First-principles data

Experiment gives unstrained MnPd2Ge (L21, Fm-3m) a saturation moment per atom of 0.8 μB (spontaneous magnetisation at 4.2 or 5 K). Calculations on MnPd₂Ge (space group Fm3̄m) (fixed MnCo₂Ge cell) with r2SCAN meta-GGA yield a magnetic moment of 0.99 μ_B/atom.